Computed values

Tl2Mn2TiS6 (C2/m) by r2SCAN meta-GGA -> states at Fermi level with spin-orbit coupling 0.43 per eV per atom
tetragonal copper tin telluride (Cu2SnTe4) (I-42m, No. 121) by r2SCAN+rVV10 -> nearest neighbours (Cu–Te) 2.53 Å, nearest neighbours (Sn–Te) 2.79 Å
Pd2Pt2Sn (C2/m) by r2SCAN meta-GGA -> states at the Fermi level per eV per atom of its element (Pd 4d) 0.39, states at the Fermi level per eV per atom of its element (Pt 5d) 0.61, states at the Fermi level per eV per atom of its element (Sn 5s) 0.076, states at the Fermi level per eV per atom of its element (Sn 5p) 0.31
La4Bi2N2Se (C2/m) by r2SCAN+rVV10 -> states at the Fermi level per eV per atom of its element (La 5d) 0.18, states at the Fermi level per eV per atom of its element (La 4f) 0.030, states at the Fermi level per eV per atom of its element (Bi 6s) 0.014, states at the Fermi level per eV per atom of its element (Bi 6p) 0.48, states at the Fermi level per eV per atom of its element (N 2p) 0.034, states at the Fermi level per eV per atom of its element (Se 4p) 0.010
cubic Ca3Cr2Si3O12 (Ia-3d, No. 230) by r2SCAN+U -> largest spin moment within a sphere 2.46 μB, mean spin splitting in the top 1 eV of filled states 0.002 eV, mean spin splitting in the bottom 1 eV of empty states 0.001 eV, best other order less best altermagnet 0.7 meV per magnetic atom
CoNiPt (I4mm) by r2SCAN meta-GGA -> states at Fermi level with spin-orbit coupling 0.78 per eV per atom, cohesive energy with spin-orbit coupling 4.84 eV/atom
Ca2MgBiN (P4/mmm) by r2SCAN meta-GGA -> elastic constant (C11) 130 GPa, elastic constant (C12) 17.7 GPa, elastic constant (C13) 40.1 GPa, elastic constant (C33) 127 GPa, elastic constant (C44) 67.3 GPa, elastic constant (C66) 44.1 GPa
monoclinic indium molybdenum oxide (In3MoO7) (P2_1, No. 4) by r2SCAN+U -> bulk over shear modulus 2.25, longitudinal sound speed 6.09 km/s, transverse sound speed 3.22 km/s, mean sound speed 3.60 km/s, Debye temperature 466 K, minimum lattice thermal conductivity 1.3 W/(m K)
Hf3Rh2Au3 (P-62m) by r2SCAN meta-GGA -> states at the Fermi level per eV per atom of its element (Hf 5d) 0.81, states at the Fermi level per eV per atom of its element (Rh 4d) 0.24, states at the Fermi level per eV per atom of its element (Au 5d) 0.13
monoclinic rubidium sodium silver chloride (RbNaAgCl3) (P2_1/m, No. 11) by HSE06 hybrid DFT -> calculated least direct gap 4.00 eV, calculated band gap with spin-orbit coupling 3.97 eV
rhombohedral calcium molybdenum oxide (Ca3MoO6) (R-3, No. 148) by r2SCAN meta-GGA -> electron mass (in the ab plane) 2.3 m_e, electron mass (along c) 2.9 m_e
monoclinic intermetallic PdCu5 (C2/m, No. 12) by r2SCAN meta-GGA -> electrons per atom (filled shells, Pd 4d) 9.5, band centre from the Fermi level (filled shells, Pd 4d) -3.15 eV, electrons per atom (filled shells, Cu 3d) 9.8, band centre from the Fermi level (filled shells, Cu 3d) -2.77 eV
triclinic C30H24CoN8O10 (P-1, No. 2) by r2SCAN+rVV10 -> other spins edge below the valence band top 0.98 eV, other spins edge above the conduction band bottom 0.01 eV
Ba2Al6O11 (Pnnm) by r2SCAN shifted to the HSE06 gap -> onset of direct absorption at 1 per μm 6.52 eV, calculated onset above band gap 0.54 eV, onset of direct absorption at 10 per μm 7.49 eV, direct absorption at 589 nm 0.00 per μm, efficiency of an ideal solar cell 0.5 μm thick by direct absorption 0.0 %
cubic intermetallic VRuIrZn (F-43m, No. 216) by r2SCAN meta-GGA -> states at Fermi level with spin-orbit coupling 0.14 per eV per atom, cohesive energy with spin-orbit coupling 5.10 eV/atom
YMg4Al2 (Cmmm) by r2SCAN meta-GGA -> shear modulus 29.7 GPa, Young's modulus 74.7 GPa, Poisson ratio 0.26, density 2.53 g/cm³, hydrostatic bulk modulus 51.4 GPa, universal anisotropy index 0.98